DFT results

Crystal	Space group	System	Functional	Cell volume per atom [Å3/atom]
Ag4CuInSn2	Pm	-3% biaxial strain in the (010) plane	DFT (PBEsol)	19.2